Computed values

When KHoSe2 (R-3m) is calculated with HSE06, the calculated VBM–CBM gap is 2.70 eV. We ran PBEsol on CoBa2PO6 (Fm-3m) (without spin polarization) and found that its calculated VBM–CBM gap is 0.00 eV. When CrTe (I-4m2) is calculated with AM05+SOC (remark: not the ground state), the calculated VBM–CBM gap is 0.00 eV. Experiment gives CrTe (B8_1 (NiAs type), P63/mmc) a band gap of 0 eV (metallic, no gap). We ran HSE06 on InB3N3P (Amm2) (external pressure of 4 GPa) and found that its calculated VBM–CBM gap is 0.00 eV. We ran HSE06 on alpha-GeSe (under biaxial strain of -1.5% in the (001) plane) and found that its calculated VBM–CBM gap is 1.33 eV. In experiments on unstrained GeSe (Pnma), the band gap is 1.08 eV (indirect). When GeSi3O8 (P2/m) is calculated with PBE0@PBE, the calculated VBM–CBM gap is 6.67 eV. We ran HSE06 on Sn3Se4 (Pbam) (same cell size and shape as Pb3Se4) and found that its calculated VBM–CBM gap is 0.00 eV. When NbTl2Br2I4 (I4/mmm) (same cell size and shape as Cs2NbBr2I4) is calculated with PBEsol+DMFT, the calculated VBM–CBM gap is 0.00 eV.